## V5Li9Si2O16 (P-1)
r²SCAN+U results
formation energy from the elements: -2.56 eV per atom